DFT results

When AuCuSn8 (C222) (+0.5% uniaxial strain along [010]) is calculated with PBE (remark: doubtful: the k-mesh, or the interpolation on it, may be too coarse), the a-axis lattice constant is 6.636 Å, the unit-cell parameter c is 6.524 Å, the mass per unit volume is 7.880 g cm⁻³, the ⟨dNN⟩ is 2.823 Å, the shortest Sn nearest-neighbour distance is 2.805 Å and the longest center-to-vertex distance in the Sn coordination polyhedron is 3.131 Å. We ran MACE-MPA-0 (machine-learned potential) on RuPbO₂S (P4/mmm, no. 123) and found that its elastic stiffness constant C44 is 14.85 GPa and its Poisson's ratio (Voigt–Reuss–Hill average) is 0.399. We ran PET-MAD-S 1.6 (machine-learned potential) on Na₃F₂Cl (C2/c, no. 15) and found that its vt (polycrystal) is 2.370 km/s and its Debye temperature ΘD from the average sound velocity is 313.2 K. We ran PET-OMat-S (machine-learned potential) on NbFeBa₂O₆ (P4/mmm, no. 123) (-3% (110) biaxial strain) (remark: not the ground state) and found that its energy difference ΔE with respect to the unstrained lattice is 23.03 meV/atom and its mean in-plane normal stress in the tension-positive convention is -9.240 GPa.